Simulation summary

1. amorphous Ga-Zn oxide (Ga:Zn = 1:2), 10 O atoms (those within 4 Å of the defect) at interstitial H (charge -1; as H on metal; nearest metals Zn at 1.6 Å, Ga at 2.9 Å, Zn at 3.0 Å, Zn at 3.2 Å and Ga at 3.4 Å): r²SCAN (remark: not checked against measurements; a learned potential made the glass; usually not the lowest form at this charge; without the cell's charged background, about 0.2 eV higher per unit of positive charge) mean O 1s ΔBE (initial state, same atoms, defective minus defect-free) -0.20 eV
2. amorphous In-Ga-Zn oxide (In:Ga:Zn = 1:2:1), 12 O atoms (those within 4 Å of the defect) at an O vacancy holding one H (charge +1; as H on metal; the missing O was bonded to 2 Ga and 1 Zn; nearest metals Ga at 1.6 Å, Zn at 2.6 Å, Ga at 2.7 Å, Ga at 2.9 Å and Ga at 3.1 Å): r²SCAN (remark: not checked against measurements; a learned potential made the glass; without the cell's charged background, about 0.2 eV higher per unit of positive charge) mean O 1s ΔBE (initial state, same atoms, defective minus defect-free) 0.13 eV
3. amorphous gallium-zinc oxide (1:1 Ga:Zn), 12 O atoms (those within 4 Å of the defect) at an O vacancy (charge 0; the missing O was bonded to 2 Ga and 1 Zn; nearest metals Ga at 1.2 Å, Ga at 1.7 Å, Zn at 2.7 Å, Ga at 3.1 Å and Zn at 3.3 Å): r²SCAN (remark: not checked against measurements; a learned potential made the glass) mean O 1s ΔBE (initial state, same atoms, defective minus defect-free) -0.08 eV
4. amorphous indium-gallium oxide (1:5 In:Ga), 12 non-hydroxyl O atoms (those within 4 Å of the defect) at interstitial H (charge +1; as a hydroxyl; nearest metals Ga at 2.3 Å, Ga at 2.5 Å, Ga at 2.5 Å, Ga at 2.7 Å and Ga at 3.2 Å): r²SCAN (remark: not checked against measurements; a learned potential made the glass; without the cell's charged background, about 0.2 eV higher per unit of positive charge) mean O 1s ΔBE (initial state, same atoms, defective minus defect-free) 0.05 eV
5. amorphous In-Ga-Zn oxide (In:Ga:Zn = 2:3:1), 14 O atoms (those within 4 Å of the defect) at an O vacancy (charge 0; the missing O was bonded to 2 In and 2 Ga; nearest metals In at 1.9 Å, Ga at 1.9 Å, Ga at 2.4 Å, In at 2.4 Å and In at 3.6 Å): r²SCAN (remark: not checked against measurements; a learned potential made the glass) mean O 1s ΔBE (initial state, same atoms, defective minus defect-free) -0.03 eV
6. amorphous 3:2:1 indium-gallium-zinc oxide, 12 O atoms (those within 4 Å of the defect) at interstitial H (charge -1; as H on metal; nearest metals In at 1.8 Å, Zn at 2.1 Å, Ga at 2.7 Å, Zn at 3.1 Å and Ga at 3.5 Å): r²SCAN (remark: not checked against measurements; a learned potential made the glass; usually not the lowest form at this charge; without the cell's charged background, about 0.2 eV higher per unit of positive charge) mean O 1s ΔBE (initial state, same atoms, defective minus defect-free) -0.18 eV
7. amorphous 3:1:2 indium-gallium-zinc oxide, 12 non-hydroxyl O atoms (those within 4 Å of the defect) at interstitial H (charge -1; as a hydroxyl; nearest metals Zn at 2.6 Å, In at 2.8 Å, Ga at 2.8 Å, In at 2.8 Å and Zn at 2.9 Å): r²SCAN (remark: not checked against measurements; a learned potential made the glass; it may ionize in a larger cell; metals trap two of the electrons, and in HSE06 such forms are almost never as stable as charge +1; without the cell's charged background, about 0.2 eV higher per unit of positive charge) mean O 1s ΔBE (initial state, same atoms, defective minus defect-free) -0.04 eV
8. amorphous 1:3:2 indium-gallium-zinc oxide, 12 O atoms (those within 4 Å of the defect) at an O vacancy holding one H (charge +1; as H on metal; the missing O was bonded to 2 Ga and 1 Zn; nearest metals Ga at 1.8 Å, Ga at 1.9 Å, Zn at 2.2 Å, Ga at 2.9 Å and Zn at 3.4 Å): r²SCAN (remark: not checked against measurements; a learned potential made the glass; without the cell's charged background, about 0.2 eV higher per unit of positive charge) mean O 1s ΔBE (initial state, same atoms, defective minus defect-free) 0.08 eV
9. amorphous indium-zinc oxide (1:2 In:Zn), 13 O atoms (those within 4 Å of the defect) at an O vacancy (charge +2; the missing O was bonded to 2 In and 2 Zn; nearest metals Zn at 2.2 Å, In at 2.5 Å, In at 2.6 Å, Zn at 2.7 Å and Zn at 3.1 Å): r²SCAN (remark: not checked against measurements; a learned potential made the glass; without the cell's charged background, about 0.2 eV higher per unit of positive charge) mean O 1s ΔBE (initial state, same atoms, defective minus defect-free) 0.34 eV
10. amorphous 4:1:1 indium-gallium-zinc oxide, 12 O atoms (those within 4 Å of the defect) at an O vacancy (charge +2; the missing O was bonded to 4 In; nearest metals In at 2.0 Å, In at 2.6 Å, In at 2.6 Å, In at 2.7 Å and In at 3.6 Å): r²SCAN (remark: not checked against measurements; a learned potential made the glass; includes a lasting rearrangement of the glass; without the cell's charged background, about 0.2 eV higher per unit of positive charge) mean O 1s ΔBE (initial state, same atoms, defective minus defect-free) 0.03 eV
11. amorphous indium-zinc oxide (1:5 In:Zn), 11 O atoms (those within 4 Å of the defect) at an O vacancy (charge 0; the missing O was bonded to 4 Zn; nearest metals Zn at 1.6 Å, Zn at 1.7 Å, Zn at 1.8 Å, Zn at 2.0 Å and Zn at 3.4 Å): r²SCAN (remark: not checked against measurements; a learned potential made the glass) mean O 1s ΔBE (initial state, same atoms, defective minus defect-free) -0.01 eV
12. amorphous In-Zn oxide (In:Zn = 5:1), 17 O atoms (those within 4 Å of the defect) at an O vacancy holding one H (charge -1; as H on metal; the missing O was bonded to 4 In; nearest metals In at 1.9 Å, In at 2.0 Å, In at 2.3 Å, In at 2.9 Å and Zn at 3.7 Å): r²SCAN (remark: not checked against measurements; a learned potential made the glass; it may ionize in a larger cell; metals trap two of the electrons, and in HSE06 such forms are almost never as stable as charge +1; without the cell's charged background, about 0.2 eV higher per unit of positive charge) mean O 1s ΔBE (initial state, same atoms, defective minus defect-free) -0.12 eV
13. amorphous gallium-zinc oxide (5:1 Ga:Zn), 12 O atoms (those within 4 Å of the defect) at interstitial H (charge -1; as H on metal; nearest metals Ga at 1.6 Å, Ga at 1.7 Å, Ga at 2.8 Å, Ga at 3.0 Å and Ga at 3.1 Å): r²SCAN (remark: not checked against measurements; a learned potential made the glass; usually not the lowest form at this charge; without the cell's charged background, about 0.2 eV higher per unit of positive charge) mean O 1s ΔBE (initial state, same atoms, defective minus defect-free) -0.21 eV
14. amorphous In-Ga oxide (In:Ga = 3:1), 10 non-hydroxyl O atoms (those within 4 Å of the defect) at interstitial H (charge -1; as a hydroxyl; nearest metals In at 2.6 Å, In at 2.6 Å, In at 2.9 Å, In at 3.2 Å and In at 3.5 Å): r²SCAN (remark: not checked against measurements; a learned potential made the glass; metals trap two of the electrons, and in HSE06 such forms are almost never as stable as charge +1; without the cell's charged background, about 0.2 eV higher per unit of positive charge) mean O 1s ΔBE (initial state, same atoms, defective minus defect-free) 0.08 eV
15. amorphous 1:1:4 indium-gallium-zinc oxide, 12 O atoms (those within 4 Å of the defect) at an O vacancy (charge 0; the missing O was bonded to 1 Ga and 2 Zn; nearest metals Ga at 1.5 Å, Zn at 1.7 Å, Zn at 2.2 Å, Zn at 3.1 Å and Zn at 3.2 Å): r²SCAN (remark: not checked against measurements; a learned potential made the glass) mean O 1s ΔBE (initial state, same atoms, defective minus defect-free) 0.00 eV
16. amorphous Ga2O3, 15 non-hydroxyl O atoms (those within 4 Å of the defect) at interstitial H (charge -1; as a hydroxyl; nearest metals Ga at 2.4 Å, Ga at 2.6 Å, Ga at 3.0 Å, Ga at 3.4 Å and Ga at 3.4 Å): r²SCAN (remark: not checked against measurements; a learned potential made the glass; metals trap two of the electrons; includes a lasting rearrangement of the glass; without the cell's charged background, about 0.2 eV higher per unit of positive charge) mean O 1s ΔBE (initial state, same atoms, defective minus defect-free) -0.01 eV
17. amorphous indium-gallium oxide (1:1 In:Ga), 12 non-hydroxyl O atoms (those within 4 Å of the defect) at interstitial H (charge -1; as a hydroxyl; nearest metals Ga at 2.3 Å, Ga at 2.6 Å, In at 2.6 Å, Ga at 2.6 Å and In at 2.7 Å): r²SCAN (remark: not checked against measurements; a learned potential made the glass; metals trap two of the electrons, and in HSE06 such forms are almost never as stable as charge +1; includes a lasting rearrangement of the glass; without the cell's charged background, about 0.2 eV higher per unit of positive charge) mean O 1s ΔBE (initial state, same atoms, defective minus defect-free) 0.13 eV
18. amorphous indium-gallium oxide (1:2 In:Ga), 12 non-hydroxyl O atoms (those within 4 Å of the defect) at interstitial H (charge +1; as a hydroxyl; nearest metals Ga at 2.2 Å, Ga at 2.4 Å, Ga at 2.5 Å, In at 2.9 Å and Ga at 3.3 Å): r²SCAN (remark: not checked against measurements; a learned potential made the glass; without the cell's charged background, about 0.2 eV higher per unit of positive charge) mean O 1s ΔBE (initial state, same atoms, defective minus defect-free) 0.11 eV
19. am-In₂O₃, 13 O atoms (those within 4 Å of the defect) at an O vacancy holding one H (charge +1; as H on metal; the missing O was bonded to 4 In; nearest metals In at 2.0 Å, In at 2.1 Å, In at 2.2 Å, In at 2.9 Å and In at 3.5 Å): r²SCAN (remark: not checked against measurements; a learned potential made the glass; without the cell's charged background, about 0.2 eV higher per unit of positive charge) mean O 1s ΔBE (initial state, same atoms, defective minus defect-free) 0.04 eV
20. amorphous gallium-zinc oxide (1:5 Ga:Zn), 15 O atoms (those within 4 Å of the defect) at an O vacancy with one H 2.6 Å away (charge -1; as H on metal; the missing O was bonded to 1 Ga and 2 Zn; the metals nearest to the vacant site are Zn at 1.4 Å, Zn at 1.5 Å, Zn at 1.8 Å, Ga at 2.5 Å and Zn at 2.9 Å): r²SCAN (remark: not checked against measurements; a learned potential made the glass; it may ionize in a larger cell; metals trap two of the electrons, and in HSE06 such forms are almost never as stable as charge +1; without the cell's charged background, about 0.2 eV higher per unit of positive charge) mean O 1s ΔBE (initial state, same atoms, defective minus defect-free) -0.01 eV
21. amorphous In-Ga-Zn oxide (In:Ga:Zn = 5:1:6), 16 O atoms (those within 4 Å of the defect) at an O vacancy with one H 2.4 Å away (charge -1; as H on metal; the missing O was bonded to 1 In and 2 Zn; the metals nearest to the vacant site are Zn at 1.5 Å, Zn at 1.6 Å, In at 2.4 Å, Zn at 2.8 Å and Zn at 2.9 Å): r²SCAN (remark: not checked against measurements; a learned potential made the glass; it may ionize in a larger cell; metals trap two of the electrons, and in HSE06 such forms are almost never as stable as charge +1; without the cell's charged background, about 0.2 eV higher per unit of positive charge) mean O 1s ΔBE (initial state, same atoms, defective minus defect-free) -0.04 eV
22. amorphous 3:1:1 indium-gallium-zinc oxide, 98 O atoms, quenched structure 5, no defects: r²SCAN (remark: not checked against measurements; a learned potential made the glass) mean O 1s core-level binding-energy shift in the initial-state approximation for the 11 sites coordinated by 3 In and 1 Ga, referenced to the mean of all O sites 0.14 eV, mean O 1s core-level binding-energy shift in the initial-state approximation for the 15 sites coordinated by 3 In and 1 Zn, referenced to the mean of all O sites 0.06 eV, average initial-state O 1s binding energy shift of the 5 atoms coordinated by 4 In, relative to the average over all O atoms 0.13 eV, mean O 1s core-level binding-energy shift in the initial-state approximation for the 4 sites coordinated by 1 In and 2 Ga, referenced to the mean of all O sites -0.20 eV, average initial-state O 1s binding energy shift of the 3 atoms coordinated by 1 In, 1 Ga and 1 Zn relative to the overall O average -0.16 eV, average initial-state O 1s binding energy shift of the 4 atoms coordinated by 1 In, 1 Ga and 2 Zn relative to the overall O average 0.31 eV
23. amorphous 2:1:2 indium-gallium-zinc oxide, 8 non-hydroxyl O atoms (those within 4 Å of the defect) at interstitial H (charge -1; as a hydroxyl; nearest metals Ga at 2.3 Å, Zn at 2.4 Å, In at 2.9 Å, Zn at 3.1 Å and In at 3.3 Å): r²SCAN (remark: not checked against measurements; a learned potential made the glass; the structure isn't a minimum in HSE06; metals trap two of the electrons, and in HSE06 such forms are almost never as stable as charge +1; includes a lasting rearrangement of the glass; without the cell's charged background, about 0.2 eV higher per unit of positive charge) mean O 1s ΔBE (initial state, same atoms, defective minus defect-free) 0.06 eV
24. amorphous gallium-zinc oxide (2:1 Ga:Zn), 96 O atoms, quenched structure 8, no defects: r²SCAN (remark: not checked against measurements; a learned potential made the glass) mean O 1s core-level binding-energy shift in the initial-state approximation for the 53 sites coordinated by 2 Ga and 1 Zn, referenced to the mean of all O sites 0.03 eV, mean O 1s core-level binding-energy shift in the initial-state approximation for the 5 sites coordinated by 2 Ga and 2 Zn, referenced to the mean of all O sites 0.06 eV, average initial-state O 1s binding energy shift of the 23 atoms coordinated by 3 Ga, relative to the average over all O atoms 0.14 eV, mean O 1s core-level binding-energy shift in the initial-state approximation for the 11 sites coordinated by 1 Ga and 2 Zn, referenced to the mean of all O sites -0.37 eV
25. amorphous InGaZnO₄ with an amorphous Al₂O₃ overlayer, model's 3 O atoms bonded to two Al and one Ga in the amorphous Al2O3 in a stack: PBEsol on HSE06 geometries (remark: atoms' shifts narrowly missed their lab check; one small model of the interface) avg. initial-state O 1s CLS vs. mean BE in the a-Al₂O₃ interior 0.01 eV, lowest value of the initial-state O 1s core-level shift (CLS) with the mean line inside the a-Al₂O₃ layer taken as zero -0.46 eV, max. initial-state O 1s BE shift (vs. mean BE inside the a-Al₂O₃) 0.74 eV
26. amorphous indium-gallium oxide (2:1 In:Ga), 12 O atoms (those within 4 Å of the defect) at an O vacancy (charge 0; the missing O was bonded to 2 In and 2 Ga; nearest metals In at 1.7 Å, Ga at 1.7 Å, In at 2.1 Å, Ga at 2.9 Å and Ga at 3.6 Å): r²SCAN (remark: not checked against measurements; a learned potential made the glass; includes a lasting rearrangement of the glass) mean O 1s ΔBE (initial state, same atoms, defective minus defect-free) -0.11 eV
27. amorphous In-Zn oxide (In:Zn = 1:3), 12 non-hydroxyl O atoms (those within 4 Å of the defect) at interstitial H (charge -1; as a hydroxyl; nearest metals Zn at 2.3 Å, Zn at 2.5 Å, Zn at 2.7 Å, In at 2.7 Å and In at 2.7 Å): r²SCAN (remark: not checked against measurements; a learned potential made the glass; it may ionize in a larger cell; metals trap two of the electrons, and in HSE06 such forms are almost never as stable as charge +1; without the cell's charged background, about 0.2 eV higher per unit of positive charge) mean O 1s ΔBE (initial state, same atoms, defective minus defect-free) -0.25 eV
28. amorphous In-Ga-Zn oxide (In:Ga:Zn = 1:3:6), 12 O atoms (those within 4 Å of the defect) at an O vacancy (charge +2; the missing O was bonded to 1 Ga and 2 Zn; nearest metals Zn at 2.3 Å, Zn at 2.4 Å, Ga at 2.5 Å, Zn at 2.9 Å and Ga at 3.0 Å): r²SCAN (remark: not checked against measurements; a learned potential made the glass; without the cell's charged background, about 0.2 eV higher per unit of positive charge) mean O 1s ΔBE (initial state, same atoms, defective minus defect-free) 0.20 eV
29. low-density amorphous InGaZnO₄ (5.24 g/cm³), 15 O atoms (those within 4 Å of the defect) at an O vacancy with one H 3.1 Å away (charge -1; as H on metal; the missing O was bonded to 1 In, 2 Ga and 1 Zn; the metals nearest to the vacant site are Zn at 1.6 Å, In at 2.0 Å, Ga at 2.3 Å, In at 3.2 Å and Ga at 3.4 Å): r²SCAN (remark: not checked against measurements; a learned potential made the glass; it may ionize in a larger cell; metals trap two of the electrons, and in HSE06 such forms are almost never as stable as charge +1; without the cell's charged background, about 0.2 eV higher per unit of positive charge) mean O 1s ΔBE (initial state, same atoms, defective minus defect-free) -0.11 eV
30. amorphous ZrO2 between Pt(111) electrodes, model's 23 O atoms bonded to four Zr in the amorphous ZrO2 in a stack: PBEsol on r²SCAN geometries (remark: atoms' shifts narrowly missed their lab check; one small model of the interface; the shift's zero is unsure by a few tenths of an eV) site-averaged initial-state O 1s XPS shift relative to the mean line 3 to 5.5 Å away from the metal in amorphous ZrO₂ 0.01 eV, min. initial-state O 1s BE shift vs. the mean BE in a-ZrO₂, 3–5.5 Å from the metal -0.43 eV, highest O 1s binding energy shift in the initial-state approximation, relative to the average binding energy in amorphous ZrO₂ at 3–5.5 Å from the metal 0.63 eV